Computed values

chalcopyrite CdSnAs2 (001)
functional: r²SCAN+rVV10
surface energy per unit area: 0.75 J m-2

tetragonal Ir3Si (112) (I4/mcm, No. 140)
functional: r²SCAN
surface energy per unit area: 2.72 J m-2

monoclinic ScTi2N2 (C2/m, No. 12)
functional: r²SCAN
V/N: 12.1 Å³ per atom

ZrCuSiAs-type LaZnAsO (P4/nmm, No. 129)
functional: r²SCAN
κ_lat along the a axis at 300 K from the phonon Boltzmann equation in r2SCAN: 7.67 W m⁻¹ K⁻¹
κ_lat,b (300 K, BTE, r2SCAN): 7.67 W m⁻¹ K⁻¹
c-axis lattice thermal conductivity at 300 K from the Boltzmann transport equation with r2SCAN: 3.18 W m⁻¹ K⁻¹
thermal-conductivity-weighted median phonon mean free path at 300 K from r2SCAN BTE calculations: 22.2 nm
direction-averaged phonon thermal conductivity of the isotopically pure crystal at 300 K from the Boltzmann transport equation with r2SCAN: 6.22 W m⁻¹ K⁻¹
4-phonon to total scattering rate ratio for heat-carrying modes (phonon BTE, r2SCAN, 300 K): 6.8 %

monoclinic CsSb2F7 (C2/c, No. 15)
functional: evGW0
calculated energy gap: 7.93 eV

BaMg5Bi4 (P-3m1), (0001) surface
functional: r²SCAN+rVV10
ionization potential: 4.19 eV

Fe2Co3Ga (P-3m1)
functional: GGA-PBEsol
ρ: 8.90 g/cm3
decomposition energy ΔEd (compound minus competing phases): 1 meV per atom
electronic density of states at the Fermi level N(EF): 0.35 per eV per atom

Mg3ZnGa3 (C2/m), gap: HSE06, wavelength: 365, period: 100, width: 30, height: 150
functional: Meep, on PBEsol
polarization extinction ratio (PER) of the wire grid at 365 nm: 28.4 dB
transmittance of the wire-grid polariser at a wavelength of 365 nm: 80 %

monoclinic CsAsTe2 (P2_1/c, No. 14)
functional: DD-r²SCANH with spin-orbit coupling
DD-r2SCANH minimum direct gap minus fundamental gap: 0.16 eV

orthorhombic CuZn3InS5 (C222_1, No. 20)
functional: r²SCAN
E_f: -0.84 eV per atom

tetragonal Ba2TaS4 (I4/mmm, No. 139)
functional: r²SCAN+rVV10
net magnetization: 0.00 μ_B/atom

Ba3Ir (P63/mcm), (11-20) surface
functional: r²SCAN
surface energy per unit area: 0.25 J m-2

B-Nb2O5 (C2/c)
functional: r²SCAN
net magnetization: 0.00 μ_B/atom

orthorhombic Li2BeI4 (100) (Pnma, No. 62)
functional: r²SCAN+rVV10
surface energy per unit area: 0.17 J m-2

Al2Sn4O11 (P-1), temperature: 300, mass of: Sn, mass: 28.1
functional: Boltzmann equation in r²SCAN+rVV10, with Sn's mass set to 28.1
wave-like tunneling fraction of the lattice thermal conductivity at 300 K from the Boltzmann transport equation in r2SCAN with the mass of one element altered: 3.00 %
four-phonon contribution to the total scattering rate of heat-carrying phonons at 300 K with one element's mass modified (BTE, r2SCAN): 5.0 %
mean free path above which phonons carry half of the heat at 300 K (Boltzmann transport equation, r²SCAN, altered mass for one element): 66.2 nm
κL along a at 300 K (BTE, r2SCAN, one element's mass modified): 19.92 W m⁻¹ K⁻¹
κl,b (300 K, BTE, r2SCAN, mass substitution on one element): 23.59 W m⁻¹ K⁻¹
c-axis lattice thermal conductivity at 300 K from the Boltzmann transport equation in r2SCAN with the atomic mass of one element altered: 18.33 W m⁻¹ K⁻¹

orthorhombic Zr2SnSi3 (Pmmn, No. 59)
functional: r²SCAN
ρ: 5.75 g/cm3
decomposition energy ΔEd (compound minus competing phases): 187 meV per atom
E_coh: 5.24 eV per atom
electronic density of states at the Fermi level N(EF): 0.23 per eV per atom